Cu₂B₃N₃I₂ (P321, no. 150) | r2SCAN+rVV10 | computed band gap: 2.33 eV
CsAs₄O₆F (P6/mmm, no. 191) | HSE06+D3 | computed band gap: 4.79 eV
OsZn₂H₆ (P2₁/c, no. 14), start: r²SCAN | GW (G0W0@r2SCAN) | computed band gap: 3.03 eV
cubic CsPbCl₃ (Pm-3m, no. 221) | HSE06 | computed band gap: 2.65 eV
α-quartz SiO₂ (P3₂21, no. 154) | DD-r2SCANH | computed band gap: 10.52 eV; vs lab value: band gap 9.0 eV (quartz, approximate)
YI3 (R-3) | HSE06 | computed band gap: 3.79 eV
ScV₂Al₂₀ (Fd-3m, no. 227) | BEEF-vdW | computed band gap: 0.00 eV
ordered In₀.₂₅Ga₀.₅Al₀.₂₅As (Pmn2₁, no. 31) | r2SCAN+rVV10 | computed band gap: 1.06 eV
Sc₂CBr₂ (R-3m, no. 166) | optB86b-vdW | computed band gap: 0.66 eV
Cu₂HfCl₆ (P-3, no. 147) | HSE06 | computed band gap: 3.48 eV
Rb2Cd2O3 (C2/m) | HSE06 | computed band gap: 2.15 eV
Na2Ba4V2O9(O2) (P-1) | r2SCANh | computed band gap: 3.61 eV
LiScZrTe4 (P3m1) | r2SCAN+D4 | computed band gap: 0.00 eV
NaCaAs (Pnma, no. 62) | an optimally tuned hybrid with spin-orbit coupling | computed band gap: 2.06 eV
Li8HgCd3Cl16 (P2/m) | HSE06 | computed band gap: 4.17 eV
ordered PbZr₀.₅Ti₀.₅O₃ (I4mm, no. 107) | rev-vdW-DF2 | computed band gap: 2.28 eV
CaNd8S9F8 (I4mm) | r²SCAN (remark: 4f levels left out) | computed band gap: 0.00 eV
Pr3ZnPO4 (R-3m) | r²SCAN (remark: 4f levels left out) | computed band gap: 1.59 eV
CsTaSe3 (P63/mmc) | PBE | computed band gap: 0.00 eV
Ac4Sb3 (I-43d) | r²SCAN | computed band gap: 0.00 eV
CsAlSiO₄ (F-43m, no. 216) | r²SCAN | computed band gap: 5.48 eV
PbI₂ (Fm-3m, no. 225) | HSE06 | computed band gap: 2.37 eV; vs lab value: PbI2 (2H, P-3m1): band gap 2.55 eV (series limit of Wannier exciton lines, optical absorption)
ordered Rb₀.₂₅K₀.₇₅Se (C2, no. 5) | an optimally tuned hybrid with spin-orbit coupling | computed band gap: 4.02 eV
CuGeCl₃ (R3, no. 146) | r2SCAN+rVV10 | computed band gap: 2.26 eV